First-principles data

| crystal | symmetry | system | functional | remark | result |
|---|---|---|---|---|---|
| HF attack with H3O⁺ on the Ge-Ge bond of Ge(OH)3-GeH3 in aqueous solution (germanium cluster model) | - | 1 M pre-complexed etchant, +3 explicit H2O, associative route, alternative to the lowest route found | r²SCAN-D4/SMD//B3LYP-D4 | this method missed its lab check; ωB97M-V's barriers for Ge and SiGe are far above those from measured etch rates | overall free-energy barrier ΔG‡ (25 °C, largest climb from the reactants or any earlier minimum) 174.1 kJ mol⁻¹ |
| 2H-MoS2 | P63/mmc | F on S's site next to O on S's site, 2H polytype, at the measured lattice, charge 0, Cs symmetry, local vibrational mode: the 4th highest of 4, in a phonon gap | r2SCAN | its lab check passed, but had no case like this | harmonic vibrational wavenumber 261 cm-1 |
| wurtzite GaN | No. 186 | P-vacancy pair (P(N)–V(N)), total magnetic moment 1 μB for q = 0 and 0 μB for q = -1 | HSE06 + one-dimensional multiphonon theory | depends on where the coupling is taken; such values missed their lab check badly, and real capture can be far faster | direct MPE electron capture cross section at 300 K (initial charge 0) 2.1e-16 cm²; direct MPE electron capture cross section at 150 K (initial charge 0) 2.2e-16 cm²; direct MPE electron capture cross section at 450 K (initial charge 0) 2e-16 cm²; electron capture coefficient Cn at 300 K by direct multiphonon capture, initial charge state 0 5.6e-09 cm³/s; apparent activation energy for thermally activated electron capture, from σn(T) near 300 K, capture at charge 0 0.00 eV |
| *CH2CHCHCH → *CH2CHCCH + *H over Rh(100) | - | - | harmonic transition-state theory on rev-vdW-DF2 | this method missed its lab check on barriers | log10 of the rate constant of the forward reaction in s⁻¹ at 200 °C 11.5; log10 of the rate constant of the forward reaction in s⁻¹ at 300 °C 11.7; log10 of the rate constant of the forward reaction in s⁻¹ at 400 °C 12.0; 300 °C reverse rate constant per site at unit coverages, log10(k/s⁻¹) 7.1 |
| OH-terminated α-cristobalite SiO2(101) with 4.9 single Si-OH groups per nm² | - | loss peak (mostly the O-H stretch of weakly hydrogen-bonded OH bonded to Si) in the infrared difference spectrum (after less before, reacting groups only, field normal to the surface, 20 cm-1 line width) of the step Mg-O-H* + HfCl4 → Mg-O-HfCl3* + HCl (earlier: MgCp2 binds at O-H and loses Cp as CpH, then H2O replaces the grafted group's Cp with OH, releasing CpH), 1.6 nm² surface cell | r²SCAN+rVV10 | such values missed their lab check in r2SCAN+rVV10; other bonds also changed, which the equation doesn't show; the product may have lower forms | ω_harm 3658 cm-1 |
| atomic F on the Ru/Si-terminated CsCl-type RuSi(110) surface | - | F areal density 1.4 nm⁻², minimum-energy site | RPBE on rescaled rev-vdW-DF2 geometries | the same calculation in rev-vdW-DF2 missed its lab check on pure metals | adsorption energy of F referenced to gaseous HF minus ½ H2, negative if exothermic -0.72 eV |
| amorphous In-Ga-Zn oxide (In:Ga:Zn = 2:3:1) | - | In atom (neighbours O at 2.10, 2.11, 2.14, 2.16, 2.31 and 2.37 Å; nearest metal In at 2.99 Å; 4.02 Å from the defect) at an O vacancy with one H 3.3 Å away (charge 0; as H on metal; the missing O was bonded to 2 In, 1 Ga and 1 Zn; the metals nearest to the vacant site are In at 1.9 Å, In at 2.0 Å, In at 2.6 Å, In at 2.8 Å and Ga at 3.4 Å) | r2SCAN | a learned potential made the glass; this form is never the stable one in HSE06 | Ns↑ − Ns↓ in the atom's PAW sphere 0.002 electrons; α minus β p-electron population in the atom's PAW sphere 0.000 electrons; d-orbital spin population in the atom's PAW sphere 0.000 electrons |
| o-HfO2 | No. 29 | Sr-vacancy pair (Sr(Hf)–V(O)), lowest-energy configuration for each charge state | HSE06 | the supercell may bias an open shell's anisotropy; not checked against measurements | hydrostatic strain-induced shift in formation energy for charge state q = -1 at ΔV/V = -1.5%, with EF at the valence band maximum 196 meV; hydrostatic strain-induced shift in formation energy for charge state q = -1 at ΔV/V = +1.5%, with EF at the valence band maximum -194 meV; change in defect formation energy at -2% biaxial strain in the (001) plane for charge state -1, with the Fermi level at the VBM 238 meV; change in defect formation energy at +2% biaxial strain in the (001) plane for charge state -1, with the Fermi level at the VBM -299 meV; change in defect formation energy at -1% strain under uniaxial stress along [100], charge state -1, Fermi level at the VBM 32 meV; change in defect formation energy at +1% strain under uniaxial stress along [100], charge state -1, Fermi level at the VBM -35 meV |
| cubic Zn4SeS3 | No. 215 | Ta interstitial defect (Ta(i)), ordered alloy | r²SCAN with HSE06 band edges | a lower state may be missing; spin-orbit coupling matters here, and is left out; less sure for a partly filled d or f shell; a charge may not be stable; an unsure finite-size correction; the host's gap may be too narrow | charge-state transition level (5+/3+) referenced to the VBM 0.04 eV; charge-state transition level (5+/3+) under the CBM 3.00 eV |
| HCOOH adsorbed on Mo(110) precovered with 1.1 PhMe per nm² | - | supercell area of 1.75 nm² | rev-vdW-DF2 | - | d_min(O–Mo), adsorbate O to surface Mo 2.15 Å; d_min(C–Mo), adsorbate C to surface Mo 2.20 Å; longest O–C bond in the adsorbed species 1.48 Å; d(C–H) in the adsorbate 1.10 Å; d(O–H) in the adsorbate 0.98 Å |
| amorphous MgSiO3 | - | one Ar atom, at one cell's bottleneck, in a ring of 3 Mg, 3 Si and 6 O atoms, centred 1.05 Å from the nearest atom of the undisturbed glass, closest contact Ar to Mg 2.29 Å | transition-state theory on r²SCAN+rVV10 | not checked against measurements; a learned potential made the glass; bonds of the glass change; a lower path may be missing; uncertain by an order of magnitude or more; a real film may be far more permeable | log_10 of the 25 °C dilute-gas permeability through that cell, expressed in mol s⁻¹ m⁻¹ Pa⁻¹ -79.4; log_10 of the 200 °C dilute-gas permeability through that cell, expressed in mol s⁻¹ m⁻¹ Pa⁻¹ -55.4; log_10 of the 400 °C dilute-gas permeability through that cell, expressed in mol s⁻¹ m⁻¹ Pa⁻¹ -43.2; log_10 of the 900 °C dilute-gas permeability through that cell, expressed in mol s⁻¹ m⁻¹ Pa⁻¹ -30.9 |
| the aqueous conversion of [Sc(C4H5O6)(H2O)6]²⁺ (dodecahedral, singlet, ligand bound by 1 alcohol OH and 1 carboxyl O, protonated at alcohol O, carboxyl O and coordinated alcohol O) to [Sc(C4H5O6)(H2O)5]²⁺ (square antiprismatic, singlet, ligand bound by 1 alcohol OH and 2 carboxyl O, protonated at alcohol O, carboxyl O and coordinated alcohol O) | - | balanced by liquid water; ligand, in any protonation state: L-tartrate | PBE0-D3(BJ)/SMD//B3LYP-D4 with no outer waters | not checked against measurements | standard Gibbs free energy change at 25 °C -0.4 kJ mol⁻¹ |
| SrF2 bulk phase | Fm-3m | etch reaction SrF2(s) + 2 PEt3(g) → SrF2(PEt3)2(g) | ωB97M-V//r²SCAN+rVV10 | only r2SCAN+rVV10 has a lab check's verdict | overall ΔE per removed atom 3.07 eV |
| hexagonal molybdenum carbide (MoC) | No. 187 | vacancy-mediated Pd diffusion, substitutional on the Mo site, paired with V_Mo | r2SCAN | not checked against measurements; activation energies built on it missed their lab check | barrier to migration parallel to the (001) plane 3.16 eV; upper-bound activation energy for migration in three dimensions 3.52 eV; energy of the highest solute–vacancy exchange transition state above the lowest-energy solute–vacancy pair 2.92 eV |
| amorphous In-Ga-Zn oxide (In:Ga:Zn = 5:1:6) | - | O atom (neighbours Zn at 1.96 Å (which has 5 O), In at 2.09 Å (5 O), In at 2.14 Å (5 O), In at 2.40 Å (6 O)), defect-free, quenched sample 7, rearranged to a lower form, 1 eV broadening, energy scale calibrated to ZnO's measured peak | LAK with a full core hole on r²SCAN geometries | not checked against measurements; a learned potential made the glass | O K-edge σ_abs at peak 1 of 5 0.72 Mb; O K-edge absorption cross section at the 2nd of 5 peaks 0.75 Mb; O K-edge NEXAFS cross section at the 3rd of 5 maxima 0.60 Mb; cross section at the 4th of 5 maxima in the O K-edge XANES 0.44 Mb; cross section at the 5th of 5 maxima in the O K-edge XANES 0.35 Mb |
| non-crystalline In–Ga–Zn oxide with [In]:[Ga]:[Zn] = 2:1:2 | - | O atom (bonded to 1 In and 3 Zn; 3.51 Å from the defect) at an O vacancy holding one H (charge +1; as H on metal; the missing O was bonded to 1 In, 1 Ga and 1 Zn; nearest metals Ga at 1.9 Å, Zn at 2.2 Å, Zn at 2.7 Å, In at 3.0 Å and Ga at 3.7 Å) | r2SCAN | such values missed their lab check; a learned potential made the glass | ¹⁷O quadrupolar coupling constant C_Q -2.23 MHz; asymmetry ηQ of the quadrupole coupling tensor 0.23 |